Q: What does r2SCAN with HSE06 band edges give for germanium-site magnesium (MgGe) in zinc-blende Ge0.5Si0.5?
A: The free-to-bound emission linewidth at room temperature (electron capture in charge state 0) is 0.18 eV.

Task: estimate the r2SCAN+U result for the (11-2) surface of RbCrV2O7 in P2/c (ending in half a plane of O over half a plane of O and O, from the bulk band edges).
Answer: E_vac − E_CBM 4.72 eV

Q: What does r2SCAN with HSE06 band edges give for Ga on Sr's site in Sr3Ga2P4 in C2/c (site 8f at 0.12 0.37 0.54, in the growth that favours it most) (remark: further charges may be stable)?
A: The formation energy with the Fermi level at midgap is 1.26 eV.

Q: What does r2SCAN+rVV10 give for a chemically disordered alloy of W0.381Mo0.619S2 in P63/mmc?
A: The cell volume per atom is 18.1 Å^3/atom.

Q: What does r2SCAN+rVV10 with HSE06 band edges give for tin-site antimony (SbSn) in SnAu2K2S4 in P-1?
A: The E_ZPL (hole capture, initial charge 0) is 1.41 eV, the dFC (hole capture, initial charge state 0) is 0.62 eV, the avg. phonon energy (h⁺ capture at q = 0) is 26 meV, the lower-bound estimate of the Huang–Rhys parameter S for hole trapping in charge state 0 is 23.9, the crossing-point barrier for nonradiative multiphonon hole capture by the center in charge state 0 is 0.26 eV and the Eem (radiative h⁺ capture, initial charge 0) is 0.80 eV.

Q: What does r2SCAN+U+rVV10 give for FeB2F8 (110) in C2/m (F termination above F and B, from the bulk band edges)?
A: The E_vac − E_CBM is 4.38 eV.

Q: What does r²SCAN give for PdNi3Si4 (012) in P21/m (4 Si termination above Ni3Pd)?
A: The average surface stress (fxx + fyy)/2 (positive in tension) is -0.4 N/m.

Task: estimate the r2SCAN with HSE06 band edges result for a palladium monovacancy (VPd) in PdZnF6 in R-3 (remark: further charges may be stable).
Answer: E_ZPL (hole capture, initial charge -1) 1.94 eV, dFC (hole capture, initial charge state -1) 0.61 eV, avg. phonon energy (h⁺ capture at q = -1) 11 meV, lower-bound estimate of the Huang–Rhys parameter S for hole trapping in charge state -1 53.5, crossing-point barrier for nonradiative multiphonon hole capture by the center in charge state -1 0.73 eV and Eem (radiative h⁺ capture, initial charge -1) 1.33 eV